DFT results

Cu(Pb) in pyrite-type PbO2 (space group Pa-3, No. 205) (on 1 of 8 sublattice sites) was studied in r2SCAN+rVV10, where its net spin magnetisation per cell equals 0.969 μ_B and its largest on-site spin moment equals 0.578 μ_B.
Within r²SCAN, Ga(Ge) in perovskite ZnGeO3 (space group Pnma, No. 62) (on 1 of 8 sublattice sites) is found to have a net spin magnetisation per cell of 0.961 μ_B and a largest on-site spin moment of 0.059 μ_B.
Within r²SCAN, V(Mg)^{×} (site 1 of 3) in monoclinic Mg3Cd2Zn3S8 (space group Pm, No. 6) (32-atom host supercell) is found to have a net spin magnetisation per cell of 1.999 μ_B and a largest on-site spin moment of 0.371 μ_B.
Within r²SCAN, V(La)^{×} in monoclinic Li2LaBiSe4 (space group P2/m, No. 10) (32-atom host supercell) (remark: doubtful: the moment doesn't fit the electron count, so bands are partly filled on this k-mesh) is found to have a net spin magnetisation per cell of 1.12 μ_B and a largest on-site spin moment of 0.105 μ_B.
Within N12, Cr(Te) (4-fold site) in tetragonal Ga2Te5 (space group I4/m, No. 87) (on 1 of 20 sublattice sites) is found to have a net spin magnetisation per cell of 4.001 μ_B and a largest on-site spin moment of 3.651 μ_B.
N substituting for O (next to 2 Ti) in Ba3Ti2PbO9 (space group P-3m1) (1 in 18) was studied in PBEsol, where its net spin magnetisation per cell equals 1 μ_B and its largest on-site spin moment equals 0.618 μ_B.
Within PBEsol, V(Fr)^{×} in rhombohedral FrPbF3 (space group R3c, No. 161) (30-atom host supercell) (remark: doubtful: the moment doesn't fit the electron count, so bands are partly filled on this k-mesh) is found to have a net spin magnetisation per cell of 0.556 μ_B and a largest on-site spin moment of 0.077 μ_B.
P(C) (site 3 of 5) in monoclinic TiSi4C5 (space group Cm, No. 8) (6.67% P doping) was studied in r2SCAN+D3(BJ) (remark: doubtful: the cell isn't fully relaxed), where its net spin magnetisation per cell equals 0.469 μ_B and its largest on-site spin moment equals 0.076 μ_B.
V(Fe)^{×} in trigonal Ba3CaFe2O9 (space group P-3m1, No. 164) (30-atom host supercell) was studied in PBEsol, where its net spin magnetisation per cell equals 2 μ_B and its largest on-site spin moment equals 2.131 μ_B.
Within PBEsol, Ag(Cu)^{×} in tetragonal AgCu2BiF8 (space group I422, No. 97) (24-atom host supercell) is found to have a net spin magnetisation per cell of 2 μ_B and a largest on-site spin moment of 0.682 μ_B.
Within LDA, Se(Sb)^{×} (5-fold site) in triclinic KSb2Se4 (space group P-1, No. 2) (28-atom host supercell) is found to have a net spin magnetisation per cell of 0.956 μ_B and a largest on-site spin moment of 0.218 μ_B.
Within r²SCAN, Au(Co) in cubic MnCoPtZn (space group F-43m, No. 216) (on 1 of 8 sublattice sites) (remark: doubtful) is found to have a net spin magnetisation per cell of 40.33 μ_B.